compound  space group  system  theory  remark  result
Cr3Si-type Nb3Si  -  ruthenium on the niobium site (Ru_{Nb}), 1/24 substitution  HSE06  -  electronic density of states near the Fermi level (within about 0.4 eV) 0.757 states/eV per atom
MnPt2Se6  -  arsenic on the selenium site (As_{Se}) (next to 1 Mn and 2 Pt) in a sheet, 1/18 substitution  PBEsol  doubtful: the moment doesn't fit the electron count, so bands are partly filled on this k-mesh  theoretical E_LUMO − E_HOMO 0.000 eV; theoretical widest DOS gap near the Fermi level E_F 0.344 eV
Ga6AlAs7  R3  neutral As vacancy (site 1 of 3), 42-atom cell  r²SCAN+rVV10  doubtful  total spin magnetic moment of the cell 0.500 Bohr magnetons; largest atomic spin magnetic moment 0.051 Bohr magnetons
trigonal SrBeAsH  P3m1  (11-20) surface plane, d_slab = 5.9 Å  HSE06  -  surface energy 0.81 J m⁻²
orthorhombic CeU3B3C5  Pmm2  -  HSE06  -  theoretical band-gap energy 0.00 eV
monoclinic ScAu5  C2/m  (010) surface plane, d_slab = 4.1 Å  HSE06  -  electronic density of states near the Fermi level (within about 0.2 eV) 0.404 states/eV per atom
tetragonal Hf5Cu3  P4/mmm  -  N12  -  electronic density of states near the Fermi level (within about 0.4 eV) 0.777 states/eV per atom
trigonal VTe2  P-3m1  platinum on the vanadium site (Pt_{V}), 1/9 substitution  PET-OMat-S (machine-learned potential)  doubtful: it includes the strain energy of another functional's geometry  ΔE_sub -0.37 eV
TiTaFeCo  F-43m  -  MACE-MPA-0 (machine-learned potential)  -  bulk modulus 182 GPa
hexagonal Rb2NaAs  P6_3/mmc  -  HSE06  -  theoretical min. direct gap 0.619 eV
SrTiSn3  P63/mmc  -  PBEsol  -  second-order elastic constant C33 91.81 GPa; second-order elastic constant C44 29.64 GPa; Poisson's ratio ν_H in the Hill approximation 0.306; polycrystalline longitudinal sound velocity 3.945 km s⁻¹; transverse sound velocity v_t of the polycrystalline aggregate 2.087 km s⁻¹; Θ_D (elastic) 235.5 K
hexagonal RbPbAs  P6_3mc  neutral lead vacancy (V_{Pb}), supercell of 24 atoms  r²SCAN+rVV10  doubtful: the moment doesn't fit the electron count, so bands are partly filled on this k-mesh  total spin magnetic moment of the cell 1.333 Bohr magnetons; largest atomic spin magnetic moment 0.317 Bohr magnetons
monoclinic Rb2ThAg2Se4  C2/m  antimony on the selenium site (Sb_{Se}) (4-fold site), 8.33% Sb doping  r²SCAN+D3(BJ)  -  total spin magnetic moment of the cell 1 Bohr magnetons; largest atomic spin magnetic moment 0.273 Bohr magnetons
HfTaSi  -  (001) film, ~7 Å thick, indexed on the ordered crystal's axes, outermost Hf replaced by Zr  WC  -  electronic density of states near the Fermi level (within about 0.2 eV) 0.702 states/eV per atom
Pd2BiTe3  P-3m1  P substituting for Te, 1 in 18  PBEsol  -  electronic density of states near the Fermi level (within about 0.4 eV) 0.470 states/eV per atom
monoclinic Ru4NiAl4Ge  Cm  -  HSE12  doubtful: it includes the strain energy of another functional's geometry  mixing energy relative to Ru4NiGe5 and Ru4NiAl5 in the C2/m structure -84.78 meV atom⁻¹